* double perovskite Ba2CdWO6 in #225: DFT-PBEsol lowest ω_opt(Γ) (< 0 if imaginary) -106.0 1/cm
* alpha-GeTe in R3m: DFT-PBEsol lowest ω_opt(Γ) (< 0 if imaginary) 77.69 1/cm, isotropic average of the lattice thermal conductivity tensor at 300 K 4.185 W/m-K, basal-plane (⊥ c) lattice thermal conductivity at T = 300 K 4.494 W/m-K, lattice contribution to the c-axis thermal conductivity at 300 K 3.567 W/m-K, average κL at 300 K (isotopically pure) 4.276 W/m-K [observed: thermal conductivity = 3 W/(m K) (1e+21 carriers per cm³, 300 K, lattice part, pristine, p-type), thermal conductivity = 8 W/(m K) (300 K), thermal conductivity = 2.04 W/(m K) (lattice part)]
* HfZrCSi in #123: DFT-PBEsol lowest ω_opt(Γ) (< 0 if imaginary) 69.31 1/cm
* gray tin (Sn), -2% [111] uniaxial strain: PET-OMat-S (machine-learned potential) lowest ω_opt(Γ) (< 0 if imaginary) 179.3 1/cm